When an O atom (bonded to 1 In, 1 Ga and 2 Zn; 2.95 Å from the defect) at an O vacancy (charge +2; the missing O was bonded to 1 In, 1 Ga and 1 Zn; nearest metals Ga at 2.4 Å, In at 2.5 Å, Zn at 2.6 Å, Ga at 2.8 Å and Zn at 3.3 Å) in a-InGaZnO4 at a low density of 5.24 g/cm³ is calculated with DFT-r2SCAN (remark: such values missed their lab check; a learned potential made the glass), the ¹⁷O quadrupolar coupling constant C_Q is 3.11 MHz and the quadrupole asymmetry parameter η is 0.26.
We ran r²SCAN with semicore states on an O atom (bonded to 3 Ga at 1.87 to 1.88 Å) in a-Ga2O3 (melt-quench model no. 5, without defects) (remark: such values missed their lab check; a learned potential made the glass) and found that its ¹⁷O quadrupolar coupling constant C_Q is 4.76 MHz.